DFT-r2SCAN run on Ag₃Ti₂ (I4/mmm, No. 139) finished: volume = 17 Å³/atom
DFT-r2SCAN run on Cu3SbTe4 (Pmn21) finished: formation energy = -0.1 eV/atom
rev-vdW-DF2 run on Ca3In4Ge2 (P31m), Al substituting for In (12-fold site), 1 in 12 finished: density of states within about 0.4 eV of the Fermi level = 0.370 states/eV per atom
DFT-HSE06 run on BiKP₂Se₆ (P2₁, No. 4), Ge dopant on a Bi site, substitution level 1/4 finished: lattice constant a = 7.033 Å, lattice constant b = 8.123 Å, lattice constant c = 10.38 Å, change in volume per atom = 1.628 %
r2SCAN+D3(BJ) run on PtS₂ (R3̄m, No. 166), 2D sheet, number of layers: 1 finished: mean electron effective mass = 0.39 m_e
PET-OMAD-S (machine-learned potential) run on Ba₃Hg₁₀In (C2/m, No. 12), Au dopant on a Hg site (10-fold site), substitution level 1/20 finished: substitution energy = -0.1 eV
rev-vdW-DF2 run on Br₄F₂SnTl₂ (C2/m, No. 12) finished: formation energy = -1.4 eV/atom
sX-LDA run on BrCa₄ClH₆ (C2/m, No. 12) (remark: doubtful: it includes the strain energy of another functional's geometry) finished: energy of mixing from Ca2H3Br and Ca2H3Cl in the P-3m1 structure = 2.988 meV/atom
DFT (LDA) run on ordered Zr₀.₇₅Ti₀.₂₅Se₀.₅Te₁.₅ (P2/m, No. 10), 2D sheet, number of layers: 1 (remark: doubtful) finished: work function = 5.1 eV
r2SCAN+D3(BJ) run on O₄ScTa (P2/m, No. 10) finished: volume = 13 Å³/atom
DFT (LDA) run on ordered GaP₀.₁₂₅As₀.₈₇₅ (R3, No. 146), Al dopant on a Ga site (site 2 of 4), substitution level 1/16 finished: theoretical gap between filled and empty levels = 0.000 eV
PBEsol+SOC run on Ni₄Pd (C2/m, No. 12), (100) surface, t_film = 3.6 Å finished: density of states within about 0.2 eV of the Fermi level = 2.046 states/eV per atom, largest spin moment on one atom = 0.802 μB, largest orbital moment on one atom, in size = 0.113 μB
HSE12s run on PdSr₂ (I4/mcm, No. 140) finished: theoretical band gap = 0.0 eV
DFT (LDA) run on Hf2Zr3N4 (P-3m1), (10-10) surface, 11.1 Å film finished: density of states within about 0.2 eV of the Fermi level = 0.567 states/eV per atom
DFT-HSE06 run on Pt5Zn (P4/mmm), (110) surface, 9.7 Å film (remark: doubtful) finished: density of states within about 0.2 eV of the Fermi level = 0.685 states/eV per atom
AM05 run on Ba₃Cu₂Fe₂O₅Se₂ (I4/mmm, No. 139), neutral Se vacancy, supercell of 28 atoms (remark: not the ground state) finished: density of states within about 0.4 eV of the Fermi level = 0.413 states/eV per atom, spin polarisation near the Fermi level = -24.35 %, net spin moment of the cell = 15.69 μB, largest spin moment on one atom = 3.328 μB
DFT (LDA) run on Ti2V2AlN3 (P63/mmc) finished: density of states within about 0.4 eV of the Fermi level = 0.543 states/eV per atom
DFT-HSE06 run on Al₅Ni₂RuTi₂ (P4/mmm, No. 123) finished: density of states within about 0.2 eV of the Fermi level = 0.401 states/eV per atom
DFT-HSE06 run on IrSnU (P6̄2m, No. 189) finished: net magnetic moment = 0.7 μB/atom
DFT-HSE06 run on BaGa₆Ir (P4/mmm, No. 123), neutral Ga vacancy (next to 5 Ga), supercell of 32 atoms finished: density of states within about 0.4 eV of the Fermi level = 0.370 states/eV per atom
r2SCAN+D3(BJ) run on F₂O₂U (R3̄m, No. 166), 2D sheet, 4-layer finished: mean distance to the nearest neighbour = 2.021 Å, height between the outermost atoms = 18.90 Å, mean spacing of the layers = 5.135 Å
DFT-PBEsol run on SrMg6Zn4 (P-6m2), neutral Zn vacancy (9-fold site), 33-atom cell, from the pure elements finished: formation energy = 0.7 eV
DFT-HSE06 run on Ba3SiS5 (P-43m) finished: formation energy = -1.8 eV/atom
optPBE-vdW run on NbPd₂Pt₄ (C2/m, No. 12) finished: density of states within about 0.2 eV of the Fermi level = 0.779 states/eV per atom
DFT-r2SCAN run on CuOS₂Sr₂ (Immm, No. 71) finished: density of states within about 0.4 eV of the Fermi level = 0.157 states/eV per atom
DFT-r2SCAN run on Fe₇Mn (I4/mmm, No. 139), (100) surface, t_film = 9.9 Å (remark: doubtful) finished: work function = 4.7 eV
DFT-r2SCAN run on InSn₅, (010) slab, t_film ≈ 14 Å, surface ∥ parent {110}_tet, Ge replacing the outermost Sn finished: density of states within about 0.2 eV of the Fermi level = 0.460 states/eV per atom
MS-B86bl run on AlCu₇ (Fm3̄m, No. 225), neutral Cu on the Al site, supercell of 32 atoms finished: density of states within about 0.4 eV of the Fermi level = 0.294 states/eV per atom
r2SCAN+rVV10 run on BiNY₂ (P4/nmm, No. 129) finished: density of states within about 0.2 eV of the Fermi level = 0.074 states/eV per atom
optPBE-vdW run on BaGe₂NiRu (I4̄m2, No. 119) finished: density of states within about 0.4 eV of the Fermi level = 0.392 states/eV per atom
r2SCAN+rVV10 run on Br₃Mo (Pmmn, No. 59), Se dopant on a Br site (site 1 of 4), substitution level 1/24 finished: theoretical widest gap near the Fermi level = 0.733 eV, theoretical gap between filled and empty levels = 0.733 eV
r2SCAN+SOC run on AlMgY (P6̄2m, No. 189), (101̄0) surface, t_film = 6.3 Å finished: density of states within about 0.2 eV of the Fermi level = 0.990 states/eV per atom